Simulation summary

## CaPbTi$_{2}$O$_{6}$ (R3)
r2SCAN+rVV10 results
change of the mean refractive index with pressure: 9.08 10⁻³ per GPa
largest stress-optic coefficient: 24.1 per TPa
largest acousto-optic figure of merit for longitudinal sound: 20 10⁻¹⁵ s³/kg
largest Brillouin figure n⁷p²/ρv: 721.5 10⁻⁹ m² s/kg

## ordered PbBr$_{0.5}$Cl$_{1.5}$ (P2$_{1}$/m)
r2SCAN+rVV10 results
change of the mean refractive index with pressure: 33.22 10⁻³ per GPa
largest stress-optic coefficient: 29.78 per TPa
largest acousto-optic figure of merit for longitudinal sound: 95.25 10⁻¹⁵ s³/kg
largest Brillouin figure n⁷p²/ρv: 908 10⁻⁹ m² s/kg

## RbBr3 (P21)
r²SCAN results
change of the mean refractive index with pressure: 93.86 10⁻³ per GPa
largest stress-optic coefficient: 307.54 per TPa
largest acousto-optic figure of merit for longitudinal sound: 414.33 10⁻¹⁵ s³/kg
largest Brillouin figure n⁷p²/ρv: 3340.1 10⁻⁹ m² s/kg

## Sr$_{2}$IrH$_{5}$ (I4mm)
r²SCAN results
change of the mean refractive index with pressure: 17.44 10⁻³ per GPa
largest stress-optic coefficient: 12.47 per TPa
largest acousto-optic figure of merit for longitudinal sound: 86.6 10⁻¹⁵ s³/kg